Calculations on Co3(PO4)4 (P21/c, no. 14) with r²SCAN+U yield a hole eff. mass (b direction) of 7.3 m0, a hole effective mass mh* at 22° to the [101] axis of 8.7 m0 and a hole effective mass mh* at 15° to the [10−1] axis of 45 m0.

Calculations on CaNiSb (Pnma) with r²SCAN yield a DOS at the Fermi level of 0.54 per eV per atom.

Calculations on Ba2AgSn (P21/m, no. 11) with r²SCAN yield a DOS at the Fermi level of 0.66 per eV per atom.

With r²SCAN, we obtain for ScHf3Mo8 (R3m, no. 160) an incompressibility of 197 GPa.

With r²SCAN, we obtain for La2YCu2Ga2 (R-3m, no. 166) a 3d-projected electron count per Cu site in the occupied bands of 9.7, a centroid of the occupied Cu 3d PDOS (EF = 0) of -3.11 eV, a 4s-projected electron count per Ga site in the occupied bands of 1.2, a centroid of the occupied Ga 4s PDOS (EF = 0) of -6.38 eV, a 4p-projected electron count per Ga site in the occupied bands of 2.5 and a centroid of the occupied Ga 4p PDOS (EF = 0) of -1.96 eV.

Calculations on Sc3Ir2Au (P4/mmm, no. 123) with r²SCAN yield a bare intraband plasma frequency ħω_p of 4.94 eV, a minimum principal-axis bare plasma energy ħω_p,min of 4.35 eV, a first (lowest) plasmon energy of 11.83 eV, a plasmonic quality factor −ε1/ε2 at 633 nm of 0.57, a solar absorptance αs (opaque) of 40 % and a light transmittance τv of a 10 nm layer of 43 %.

With r²SCAN, we obtain for alpha-NaFeO2-type SrHfN2 (R-3m, no. 166) an incompressibility of 168 GPa.

Calculations on LiY5S8 (I-4, no. 82) with r²SCAN yield a distance to the convex hull of 46 meV atom⁻¹, an E_coh of 5.55 eV per atom and a volumetric mass density of 4.09 g/cm³.

With r²SCAN+rVV10, we obtain for Cs2LiNbSe4 (Fddd) an average electron effective mass of 1.20 m0.

Calculations on Ta4CoAl (P4/mcc, no. 124) with r²SCAN yield a DOS at the Fermi level of 0.89 per eV per atom.

With r²SCAN, we obtain for TiPdZn6 (P4/mmm, no. 123) a 3d-projected electron count per Ti site in the occupied bands of 3.5, a centroid of the occupied Ti 3d PDOS (EF = 0) of -1.46 eV, a 4d-projected electron count per Pd site in the occupied bands of 9.6, a centroid of the occupied Pd 4d PDOS (EF = 0) of -3.70 eV, a 3d-projected electron count per Zn site in the occupied bands of 10 and a centroid of the occupied Zn 3d PDOS (EF = 0) of -7.71 eV.

In the lab, NiNb2O6 (Pbcn) shows a band gap of 2.2 eV (columbite-type orthorhombic). With HSE06, we obtain for columbite-type nickel niobate a theoretical bandgap energy of 4.15 eV.

With r²SCAN, we obtain for La3Y (Cmmm) an average La Bader charge of -0.02 e and an average Y Bader charge of 0.06 e.

With r²SCAN, we obtain for Pt3Ga4 (C2/m) an interband part of Im ε(ω) at a photon energy of 0.5 eV of 63, an interband part of Im ε(ω) at a photon energy of 0.75 eV of 52, an interband part of Im ε(ω) at a photon energy of 1 eV of 34, an interband part of Im ε(ω) at a photon energy of 1.25 eV of 23, an interband part of Im ε(ω) at a photon energy of 1.5 eV of 18 and an interband part of Im ε(ω) at a photon energy of 2 eV of 19.

With r²SCAN+rVV10 shifted to the HSE06 gap, we obtain for Rb2PbUSe4 (P2/m, no. 10) a static refractive index n(0) of 2.36, a high-frequency dielectric constant of 5.56, an index of refraction n for 589 nm light of 2.52, an optical birefringence (λ → ∞) of 0.220, a 589 nm birefringence of 0.310 and a direct absorption onset at α = 1 μm⁻¹ of 2.48 eV.

With r²SCAN, we obtain for Cs2RbNpO5 (Immm) an E(VB) − E(VB−1) of 0.06 eV.